GaCoMn2 (F-43m, no. 216), +2.4% isotropic strain within the (001) plane by DFT-PBEsol (remark: doubtful; without LO-TO splitting) -> highest zone-center phonon 281 cm⁻¹
LiNbO3-type zinc metatitanate (R3c, no. 161), -3% isotropic strain within the (0001) plane by DFT-PBEsol -> energy relative to the unstrained cell 22.50 meV/atom, mean in-plane stress, positive in tension -11.97 GPa
ordered In0.4Al0.6As0.6P0.4 (R3m, no. 160), -1% isotropic strain within the (0001) plane by DFT-PBEsol -> static dielectric constant 12.4
AuSrSi (P-6m2, no. 187) by PET-OMat-S (machine-learned potential) -> lowest optical phonon at the zone centre (negative if imaginary) 91.67 cm⁻¹